| compound | system | method | remark | result |
|---|---|---|---|---|
| reaction NH2OH + SiH(OSiH3)3 → Si(ONH2)(OSiH3)3 + H2 in aqueous solution | undissociated molecules at 1 mol/L in pure water, no explicit solvent | ωB97M-V/C-PCM//B3LYP-D4 | checked against only a few measurements | Gibbs energy of reaction at 25 °C -78.0 kJ/mol |
| CCN/IrAl(110) with mixed Al/Ir termination | - | rev-vdW-DF2 | - | shortest bond from adsorbate C to surface Al 1.98 Å; shortest bond from adsorbate C to surface Ir 2.10 Å; C-C bond length within the adsorbate 1.39 Å; C-N bond length within the adsorbate 1.18 Å |
| freestanding (001)-oriented tetragonal Hf0.5Zr0.5O2 (P42/nmc) thin film with a thickness of 6 cation layers | indexed on a 3.6 × 3.6 × 5.2 Å cell, Hf and Zr in alternate planes, at +1.5% biaxial strain, bare, held to its symmetry | one-shot HSE06 on r2SCAN+rVV10 orbitals and geometries | not checked against measurements; keeps its phase only while its symmetry is held; the k-mesh can miss a band edge | electron affinity (from the bulk band edge, mean of both faces) 3.00 eV |
| the gas-phase dissociative ionization e⁻ + Hthd → (CH3)3CC(OH)CHCO⁺ + tBu + 2 e⁻ | parent molecule: 2,2,6,6-tetramethyl-3,5-heptanedione (enol) | PBE0-D3(BJ)//ωB97X-D3(BJ) | - | thermochemical threshold energy at 0 K 9.45 eV |
| reaction Cu(Cp)* + H* → Cu* + CpH* on Cu(111) | - | harmonic transition-state theory on RPBE//rev-vdW-DF2 | only an estimate, as no saddle converged | log10 of the forward rate constant in s⁻¹ (200 °C, per site at unit coverages) -6.0; log10 of the forward rate constant in s⁻¹ (300 °C, per site at unit coverages) -2.6; log10 of the forward rate constant in s⁻¹ (400 °C, per site at unit coverages) -0.2; log10 of the backward rate constant in s⁻¹ (300 °C, per site at unit coverages) 7.2 |
| gas-phase reaction [AlMe2Cl]2 → 2 AlMe2Cl | - | PBE0-D3(BJ) | - | dissociation enthalpy at 298 K 132.5 kJ/mol; reaction entropy at 298 K and 1 bar 191 J/(mol K) |
| substrate-free ultrathin film of anatase-type TiO2 (parent space group I41/amd, (001) orientation, 6 cation layers) | 2×2 cell, with 3 × (O replaced by NH) on each face per 57 Å² cell | one-shot HSE06 on r2SCAN+rVV10 orbitals and geometries | not checked against measurements; sensitive to the arrangement of H; one-shot gaps come out too wide in this compound; the k-mesh can miss a band edge | electron affinity (mean of both faces) 3.35 eV; calculated band gap (counting any surface states) 2.7 eV |
| bilayer of H-WSTe (Te-W-S from the bottom) on WSe2 in AbA BcB stacking | sites lettered from the bottom, anions in capitals, strained to a common lattice | r2SCAN+rVV10 | not checked against measurements | interlayer spacing between the facing atomic planes 3.523 Å; electrostatic potential step (vacuum above minus below) -1412.4 mV; interlayer shear mode of rigid layers 12.1 cm-1; interlayer breathing mode of rigid layers 23.9 cm-1; electron transfer from the lower layer to the upper -2.31 ×10¹² cm⁻² |